First-principles data

r2SCAN meta-GGA run on Ca₅Sm₂Rh (space group R3̄m, no. 166) finished: average interband ε2 from 800 to 2500 nm = 18.8, spectrally averaged (700–1350 nm) volume-normalised absorption of a small nanosphere in water = 8.8 μm² per μm³, spectrally averaged (400–700 nm) volume-normalised absorption of a small nanosphere in water = 42.3 μm² per μm³
r2SCAN meta-GGA run on LaSc₃Te₆(101̄) surface (space group C2/m, no. 12) finished: E_surf = 0.36 J/m2
r2SCAN meta-GGA run on ordered NaMg₀.₅Cd₀.₅P (space group P3m1, no. 156) finished: atomic volume = 20.0 Å³ per atom
HSE06 hybrid DFT run on In₂SnSe₃ (space group P3m1, no. 156) finished: calculated min. direct gap = 0.81 eV, calculated Eg (with SOC) = 0.76 eV
r²SCAN+rVV10 run on ZrCuBi(112) surface (space group P4/nmm, no. 129) finished: E_surf = 0.49 J/m2
r2SCAN meta-GGA run on Hf₃Al₇Si₂ (space group I4̄m2, no. 119) finished: net spin moment = 0.00 μB/atom
Boltzmann equation in r²SCAN+U, with Sr's mass set to 137.3 run on Sr₇Mn₄O₁₅ (space group P2₁/c, no. 14), temperature: 300, mass of: Sr, mass: 137.3 (remark: without scattering by spins) finished: r2SCAN+U phonon thermal conductivity in the b direction at room temperature from the Boltzmann transport equation with one element's atomic mass changed = 1.46 W/m-K, c-axis lattice thermal conductivity at room temperature from the Boltzmann transport equation in r2SCAN+U with the atomic mass of one element modified = 1.54 W/m-K
Boltzmann equation in r²SCAN+U+rVV10 run on VClF₂ (space group C2/m, no. 12), temperature: 300 (remark: without scattering by spins) finished: r2SCAN+U BTE lattice thermal conductivity κ_lat at room temperature, averaged over x, y and z = 5.99 W/m-K, r2SCAN+U BTE phonon thermal conductivity κph in the direction of poorest heat conduction at room temperature = 0.90 W/m-K, lattice thermal conductivity anisotropy ratio κ_max/κ_min at room temperature (dispersion-corrected r2SCAN+U) = 10.6